Calculated properties

At the r²SCAN level, an ordered Mg0.2Cd0.4Zn0.4S(010) slab (Cm) (thickness t = 3.9 Å) shows a calculated energy gap of 3.07 eV.
According to SG4, AgAu2Sn (Cmc21) (remark: doubtful: it includes the strain energy of another functional's geometry) has a ΔHf of -0.03 eV per atom.